DFT results

alpha-SSn (space group No. 62), +1% uniaxial strain along [001] / revPBE / effective mass of electrons 0.20 m_e [measured: unstrained SSn (Pnma): electron mass = 0.45 m_e (density-of-states, approximate)]
WMo2N3 (space group P63/mmc) / GGA-PBE (remark: doubtful: it includes the strain energy of another functional's geometry) / energy relative to the P-3m1 ordering -0.305 meV atom⁻¹